Simulation summary

At the r²SCAN level, ZnAlSbTe in R3m (-2% uniaxial strain along [1-100]) shows a static relative permittivity of 11.1.
According to DSH, Cd2STe in R3m has a computed E_g^dir of 1.190 eV.
At the HSE level, beryllium telluride (BeTe) in P42/mnm, tetragonal shows a computed energy band gap of 2.69 eV. Measurements on BeTe (F-43m) find a band gap of 2.8 eV (indirect).
At the GGA-PBEsol level, VCrIr3Ni3 in P-6m2, hexagonal shows a lowest q = 0 optical phonon frequency ν_opt (minus sign if imaginary) of 88.75 cm^-1.
At the r²SCAN level, HfV3C4 in Pm-3m, cubic shows a D_calc of 7.983 g cm⁻³, an average nearest-neighbor distance of 2.145 Å, an a of 4.289 Å, an average bond length from Hf to its 6 closest atoms of 2.145 Å and an average bond length from V to its 6 closest atoms of 2.145 Å.
At the GGA-PBEsol level, Ba6Sr2MgCa3 in Imm2, orthorhombic shows an average volume per atom of 48.3 Å³/atom.
At the PET-MAD-S 1.6 (machine-learned potential) level, CsRbK2BeAs2 in R3m, rhombohedral shows a transverse elastic wave velocity in the polycrystal of 1.400 km s⁻¹ and an elastic Debye temperature θ_D of 139.7 K.
According to DFT-LDA, ZrSn in P4/mmm, tetragonal has a heat of formation of -0.51 eV/atom.
According to GGA-PBEsol, ZrCu2Ga2 in I4/mmm, tetragonal has an average volume per atom of 15.1 Å³/atom.
At the SOGGA level, Au2Cu3In in P-6m2 shows an average volume per atom of 15.2 Å³/atom.
At the MACE-MPA-0+D3(BJ) (machine-learned potential) level, LiZnBO3 in P-1, triclinic shows a bulk modulus B_0 of 69 GPa.
According to vdW-DF-C09, BaAg2GeSSe3 in P1, triclinic (uniaxial strain ∥ [100]: +1%) has a computed energy band gap of 0.31 eV.
According to DFT-LDA, ordered Hf0.5Zr0.5SeTe in Pm, monoclinic has an average volume per atom of 25.4 Å³/atom.
At the GGA-PBEsol level, ZnIn3AsTe4 in P1, triclinic shows a conduction-band effective mass of 0.06 m₀.
According to evGW0@PBEsol, NiAs-type BaO in P63/mmc has a computed energy band gap of 3.83 eV. Experiment gives BaO (Fm-3m) a band gap of 3.8 eV.
According to DD-r²SCANH, SrCu2O4 in Pmna, orthorhombic has a computed energy band gap of 2.56 eV.
According to PET-MAD-S 1.6 (machine-learned potential), InGaAl4N6 in P3m1, trigonal has a bulk modulus B_0 of 186 GPa.
According to GGA-PBEsol, SrRhCl6 in R-3m (remark: without LO-TO splitting) has an ω_max(Γ) of 339 cm^-1.
According to GGA-PBEsol, Cs2PtF2Br2 in Pmm2, orthorhombic has a heat of formation of -1.68 eV/atom.
According to LC-ωPBE, Ga2BP3 in Cmc21, orthorhombic (uniaxial strain ∥ [010]: -0.75%) has a computed E_g^dir of 6.798 eV.
At the WC level, ordered Ba0.5Sr0.5Te in R3m, rhombohedral shows an orientationally averaged effective hole mass (harmonic average) of 0.338 m₀ and a relative total energy (P4/mmm phase taken as zero) of 37.39 meV atom⁻¹.
At the DFT-LDA level, CaHgCl2 in R-3m, rhombohedral (remark: doubtful: it relaxed to a cell whose proportions differ from the given one's by over 8%) shows a computed E_g^dir of 3.159 eV.
At the LDA+U level, YTi2Co2 in Fmmm, orthorhombic shows a computed energy band gap of 0.00 eV.
At the MACE-MPA-0 (machine-learned potential) level, barium zirconate (BaZrO3) in I4/mcm, tetragonal (+4.5% [110]/[001] shear strain) shows an E_strain of 7.296 meV atom⁻¹ and a stress in shear of 3.448 GPa.
According to optB86b-vdW, YScIn2N4 in P-42m, tetragonal has a computed energy band gap of 0.78 eV.
At the GGA-PBEsol level, BaCa2LaAu in P4/mmm shows a lowest q = 0 optical phonon frequency ν_opt (minus sign if imaginary) of 22.82 cm^-1.
According to r²SCAN, ordered AlP0.375As0.5Sb0.125 in Pm, monoclinic has a lowest q = 0 optical phonon frequency ν_opt (minus sign if imaginary) of 57.71 cm^-1.
According to BEEF-vdW, Mg4O3S in I-42m, tetragonal (at a pressure of 12 GPa) has a computed E_g^dir of 3.913 eV.
According to HISS+SOC, MgGa3 in Pm-3m, cubic has a computed energy band gap of 0.00 eV.
At the GGA-PBEsol level, Ba2ScBiO6 in Fm-3m, cubic shows a heat of formation of -2.52 eV/atom.
According to r²SCAN, CsI2 in C2/m (-1% biaxial strain in the (100) plane) (remark: without LO-TO splitting) has an ω_max(Γ) of 156 cm^-1.
According to GW (G0W0@r²SCAN), chalcopyrite beryllium silicon nitride has a computed E_g^dir of 5.363 eV.